First-principles data

We ran RPBE-D3//r²SCAN+rVV10 on atomic H adsorbed on β-Si3N4(0001) with 6.0 Cl and 6.0 NH per nm² (coverage 0.67 per nm²) (remark: not checked against measurements) and found that its adsorption energy (negative if bound) is -0.04 eV and its adsorption energy (against half a free H2 molecule) is 2.24 eV.
We ran vdW-DF2 on SiCl₂ adsorbate on the clean (0001) surface of ruthenium (molecular adsorbate, areal density 0.99 nm⁻²) (remark: the same calculation in r2SCAN+rVV10 missed its lab check; at best metastable, as a reacted form is lower in r2SCAN+rVV10) and found that its adsorption energy (negative if bound) is -2.36 eV.
We ran r²SCAN+rVV10//rev-vdW-DF2 on RhCl(CO)2 adsorbed on Rh(111) precovered with 9.9 O per nm² (1.01 nm² cell) (remark: the same calculation in rev-vdW-DF2 missed its lab check on clean surfaces; the layer rearranges into a higher form than its reference, and a lower one may exist; the search may have missed a lower arrangement of the layer; the slab's lower magnetic state isn't used) and found that its adsorption energy (negative if bound) is -2.37 eV and its change in adsorption energy from the clean surface (positive if weaker) is 1.77 eV.
When IrF4 adsorbed on Si-terminated IrSi(011) (axes b < a < c) is calculated with r²SCAN+rVV10//rev-vdW-DF2 (remark: the same calculation in rev-vdW-DF2 missed its lab check; some starts fell apart, so it may be short-lived), the adsorption energy (negative if bound) is -4.97 eV and the formation energy (against Ir(s), HF(g) and H2(g)) is -0.34 eV.
We ran RPA+rSE@PBEsol//r²SCAN+rVV10 on BCl3 adsorbed on amorphous SiO2 with 4.1 OH per nm² (coverage 0.69 per nm², intact) (remark: not checked against measurements; one small patch, and a learned potential made the glass; the surface is metastable, as it has a lower form) and found that its adsorption energy (negative if bound) is -0.71 eV.
We ran rev-vdW-DF2//r²SCAN+rVV10 on Ta(NtBu)(NEt2)3 adsorbed on bare Cu2O(111) (molecular adsorbate, areal density 0.81 nm⁻²) (remark: not checked against measurements; the surface is metastable, as it has a lower form) and found that its adsorption energy (negative if bound) is -2.31 eV.
We ran RPBE//rev-vdW-DF2 on AlI adsorbed on Al-terminated γ-TiAl(110) (remark: the same calculation in rev-vdW-DF2 missed its lab check) and found that its adsorption energy (negative if bound) is -2.11 eV and its formation energy (against Al(s), HI(g) and H2(g)) is -1.70 eV.
We ran rev-vdW-DF2//r²SCAN+rVV10 on RuCp2 adsorbed on amorphous Al2O3 with 7.2 OH per nm² (molecular adsorbate, areal density 0.90 nm⁻²) (remark: not checked against measurements; one small patch, and a learned potential made the glass; the surface is metastable, as it has a lower form) and found that its adsorption energy (negative if bound) is -0.75 eV.
When SiMe3Cl adsorbed on hydroxylated wurtzite ZnO(0001), with 5.6 bridging OH per nm² (molecular adsorbate, areal density 0.92 nm⁻²) is calculated with RPBE-D3//r²SCAN+rVV10 (remark: not checked against measurements; the slab has an unscreened polarization field; at best metastable, as a reacted form is lower in r2SCAN+rVV10), the adsorption energy (negative if bound) is -0.72 eV.
When Hf(OiPr)4 adsorbed on bare β-Mo2N(001) (molecular adsorbate, areal density 0.69 nm⁻²) is calculated with rev-vdW-DF2 (remark: the same calculation in r2SCAN+rVV10 missed its lab check; counts from the monomer, though the vapour can be largely dimers; the surface is metastable, as it has a lower form), the adsorption energy (negative if bound) is -4.09 eV.
When adsorption system of CH₄ on hydroxylated HfO₂(001) (monoclinic phase), 7.6 bridging OH nm^-2 (molecular adsorbate, areal density 0.95 nm⁻²) is calculated with HSE06-D3//r²SCAN+rVV10 (remark: not checked against measurements), the adsorption energy (negative if bound) is -0.26 eV.
When atomic F on the mixed Al/Co-terminated CoAl(110) surface is calculated with RPBE//rev-vdW-DF2 (remark: the same calculation in rev-vdW-DF2 missed its lab check), the adsorption energy (negative if bound) is -4.20 eV and the formation energy (against HF(g) and H2(g)) is -0.52 eV.
When Hf(NEt2)4 adsorbed on Si(100)-(2×1), with one Cl on each dimer atom (molecular adsorbate, areal density 0.42 nm⁻²) is calculated with HSE06-D3//r²SCAN+rVV10 (remark: not checked against measurements; the gap nearly closes, so it's sensitive to the cell and method), the adsorption energy (negative if bound) is -0.78 eV.
We ran RPBE-D3//r²SCAN+rVV10 on adsorbed NF₃ on clean anatase-TiO₂(101) (molecular adsorbate, areal density 0.86 nm⁻²) (remark: not checked against measurements; at best metastable, as a reacted form is lower in r2SCAN+rVV10) and found that its adsorption energy (negative if bound) is -0.16 eV.
We ran ωB97M-V//r²SCAN+rVV10 on EtOH adsorbed on GaN(0001), with OH on three in four of the top Ga atoms and H2O on the rest (molecular adsorbate, areal density 0.95 nm⁻²) (remark: not checked against measurements; the slab has an unscreened polarization field; the surface is metastable, as it has a lower form) and found that its adsorption energy (negative if bound) is -0.69 eV.
We ran RPBE-D3//r²SCAN+rVV10 on N2O adsorbed on bare monoclinic ZrO2(-111) (coverage 0.75 per nm², intact) and found that its adsorption energy (negative if bound) is -0.30 eV.